| formula | space group | method | remark | result |
|---|---|---|---|---|
| RhAs | Pnma | r2SCAN | - | CIELAB lightness L* 77; a* value 0.00; CIELAB b* 3; C*_ab 3 |
| monoclinic Cl8 In1 Na1 Sr2 | P2/m, #10 | r²SCAN+rVV10 shifted to the HSE06 gap | - | energy at which direct absorption first reaches 1 per micrometre 4.97 eV; calculated absorption onset relative to the band gap 0.13 eV; energy at which direct absorption first reaches 10 per micrometre 5.40 eV; direct-transition absorption coefficient α(589 nm) 0.00 per μm; theoretical maximum power conversion efficiency of a 0.5 μm thick solar cell from direct absorption 0.0 % |
| orthorhombic B1 Ga1 O4 Sr1 | Pbam, #55 | r²SCAN with spin–orbit coupling | - | valence-band spin splitting 0.00 meV; coefficient α of the SOC-induced valence-band spin splitting 0.00 eV Å; energy separation of the spin-split conduction bands 0.00 meV; linear spin-splitting coefficient of the conduction band 0.00 eV Å |
| hexagonal Al1 Co1 Pa1 | P-62m, #189 | r2SCAN | - | interband part of Im ε(ω) at a photon energy of 3 eV 21; interband part of Im ε(ω) at a photon energy of 5 eV 10 |
| Ba2NiZn3Ge4 | P-4m2 | r2SCAN | - | atomic volume 20.9 A^3/atom |
| monoclinic Ba2 Ca1 Te4 Y1 | P2/m, #10 | r²SCAN+rVV10 | metallic, and in good metals electrons carry most of the heat | B/G 1.74; longitudinal acoustic velocity 3.76 km s⁻¹; shear sound velocity 2.15 km s⁻¹; average sound velocity 2.38 km s⁻¹; Debye temp. 215 K; κ_L,min 0.41 W m-1 K-1 |
| monoclinic Ba3 O9 Ti4 | C2, #5 | r²SCAN+U shifted to the HSE06 gap | - | n(0) 2.37; optical permittivity ε_opt 5.64; real part of the complex refractive index at 589 nm 3.12; Δn(λ → ∞) 0.179; optical birefringence at 589 nm 0.596; energy at which direct absorption first reaches 1 per micrometre 1.71 eV |
| tetragonal Ag1 Sn3 Sr1 | I4mm, #107 | r2SCAN | - | interband part of Im ε(ω) at a photon energy of 3 eV 17; interband part of Im ε(ω) at a photon energy of 5 eV 4.3 |
| trigonal Eu1 Ge1 O6 Ru1 | P312, #149 | r2SCAN | - | atomic volume 12.3 A^3/atom |
| tetragonal Mg1 Y2 | P4/mmm, #123 | r2SCAN | - | interband part of Im ε(ω) at a photon energy of 0.5 eV 42; interband part of Im ε(ω) at a photon energy of 0.75 eV 31; interband part of Im ε(ω) at a photon energy of 1 eV 27; interband part of Im ε(ω) at a photon energy of 1.25 eV 22; interband part of Im ε(ω) at a photon energy of 1.5 eV 19; interband part of Im ε(ω) at a photon energy of 2 eV 14 |
| cubic Co2 Hf1 Zn1 | Fm-3m, #225 | r2SCAN | - | interband part of Im ε(ω) at a photon energy of 3 eV 13; interband part of Im ε(ω) at a photon energy of 5 eV 12 |
| tetragonal Fe1 Pd12 Sc3 | P4/mmm, #123 | r2SCAN | - | calculated electronic band gap 0.00 eV |
| orthorhombic Cu1 Ir2 Y3 | Pnma, #62 | r2SCAN | - | plasma frequency ω_p 2.28 eV; RMS Fermi velocity 2.93 ×10⁵ m/s; ρ_0λ product 30.1 ×10⁻¹⁶ Ω m²; lowest plasma frequency ω_p 1.61 eV; highest plasma frequency ω_p in any direction 2.82 eV; figure of merit ρλ along the optimal transport axis 19.1 ×10⁻¹⁶ Ω m² |
| ScHfRuAl | P4mm | r2SCAN | - | CIELAB lightness L* 80; a* value -1; CIELAB b* 1; C*_ab 1 |
| trigonal Al2 Au3 Ni1 Zr2 | P3m1, #156 | r2SCAN | - | occupation n_4d per Zr atom 3.1; occupied Zr 4d band center relative to the Fermi level -2.74 eV; occupation n_3d per Ni atom 8.9; occupied Ni 3d band center relative to the Fermi level -2.08 eV; occupation n_5d per Au atom 9.5; occupied Au 5d band center relative to the Fermi level -5.86 eV |
| ZrPd2Zn3 | P6/mmm | r2SCAN | - | ρλ figure of merit along the worst transport axis 15.1 ×10⁻¹⁶ Ω m² |
| monoclinic C3 P2 Sc8 | C2/m, #12 | r2SCAN | - | occupation n_3d per Sc atom 1.8; occupied Sc 3d band center relative to the Fermi level -2.23 eV; occupation n_2p per C atom 3.5; occupied C 2p band center relative to the Fermi level -2.65 eV; occupation n_3p per P atom 4.2; occupied P 3p band center relative to the Fermi level -3.34 eV |
| rhombohedral Cu1 Pt3 Sr2 | R-3m, #166 | r2SCAN | - | occupation n_5d per Pt atom 9.3; occupied Pt 5d band center relative to the Fermi level -3.06 eV; occupation n_3d per Cu atom 9.8; occupied Cu 3d band center relative to the Fermi level -2.71 eV |
| Ca4YIn5 | P4/mmm | r2SCAN | - | PDOS(E_F) of calcium 3d orbitals per eV per atom of Ca 0.29; PDOS(E_F) of yttrium 4d orbitals per eV per atom of Y 0.79; PDOS(E_F) of indium 5s orbitals per eV per atom of In 0.042; PDOS(E_F) of indium 5p orbitals per eV per atom of In 0.39 |
| orthorhombic Al4 Ca1 La1 Rh2 | Amm2, #38 | r2SCAN | - | ρλ figure of merit along the worst transport axis 24.3 ×10⁻¹⁶ Ω m² |
| trigonal Al2 Si2 Tb1 | P-3m1, #164 | r2SCAN | - | DOS(E_F) 0.31 per eV per atom |
| orthorhombic Ba2 O1 Se3 Zr1 | Immm, #71 | r²SCAN+rVV10 | - | shortest Zr–O distance 2.07 Å; shortest Zr–Se distance 2.64 Å; shortest Ba–Se distance 3.24 Å |
| orthorhombic Al3 Ca1 Ni2 | Cmcm, #63 | r2SCAN | - | ρλ figure of merit along the worst transport axis 17.8 ×10⁻¹⁶ Ω m² |
| tetragonal Al2 Ga1 V5 | I4/mmm, #139 | r2SCAN | - | mean atoms-in-molecules (AIM) charge on V 0.32 e; mean atoms-in-molecules (AIM) charge on Ga -1.00 e; mean atoms-in-molecules (AIM) charge on Al -0.29 e |